Within DFT (r2SCAN), LiGa2Al3O8 (P4332) is found to have a heat of formation of -2.83 eV/atom.
Within DFT (r2SCAN), Ti3SnC2 MAX phase (No. 194) is found to have a heat of formation of -0.89 eV/atom.
Pb5As4 (No. 164) was studied in optB86b-vdW, where its heat of formation equals 0.03 eV/atom.
ordered ZnHf0.5Zr0.5N2 (No. 26) was studied in DFT (r2SCAN), where its heat of formation equals -1.10 eV/atom.
Within DFT (PBEsol), VNi2Ga2 (No. 164) is found to have a heat of formation of -0.21 eV/atom.
Within DFT (r2SCAN), Na5Cd12In12 (P-6m2) is found to have a heat of formation of -0.03 eV/atom.
Within DFT (r2SCAN), W2Mn (No. 139) is found to have a heat of formation of 0.21 eV/atom.
KPdF5 (No. 19) was studied in DFT (r2SCAN), where its heat of formation equals -2.02 eV/atom.
W3Si2O13 (No. 2) was studied in r²SCAN+U, where its heat of formation equals -2.47 eV/atom.
HoS (Fm-3m) was studied in DFT (r2SCAN), where its heat of formation equals -2.24 eV/atom.
Within rev-vdW-DF2, ordered Hf0.5Ti0.5S3 (No. 2) is found to have a heat of formation of -1.18 eV/atom.
PdPtBe2 (No. 123) was studied in DFT (r2SCAN), where its heat of formation equals -0.68 eV/atom.